When a vacancy–hafnium defect pair (V_Al–Hf_Al) in α-aluminum(III) oxide (space group #167) (charge +2, spin 2, about C1 symmetry, nucleus: O with 3 Al at 1.84 to 2.01 Å, 3.07 Å from the atom with the most spin) is calculated with r2SCAN on HSE06 geometries (remark: the ground state is unsure), the quadrupole coupling eQVzz/h of ¹⁷O is -10.2 MHz and the net spin on the atom (in its Voronoi cell) is 0.656 electrons. We ran r2SCAN on HSE06 geometries on tungsten replacing hafnium in polar orthorhombic hafnium(IV) oxide (space group #29) (charge +1, spin 1/2, about C1 symmetry, nucleus: O with 1 W at 2.01 Å and 3 Hf at 2.15 to 2.36 Å, 2.01 Å from the atom with the most spin) (remark: the electron may be partly the host's own) and found that its quadrupole coupling eQVzz/h of ¹⁷O is -2.79 MHz and its net spin on the atom (in its Voronoi cell) is 0.025 electrons. We ran r2SCAN on HSE06 geometries on an yttrium–yttrium defect pair (Y_Zr–Y_Zr) in m-zirconium(IV) oxide (charge -1, spin 1/2, about C1 symmetry, nucleus: O with 1 Zr at 2.12 Å and 2 Y at 2.27 to 2.34 Å, with the most spin) (remark: this charge is never the stable one) and found that its quadrupole coupling eQVzz/h of ¹⁷O is -13.4 MHz and its net spin on the atom (in its Voronoi cell) is 0.733 electrons.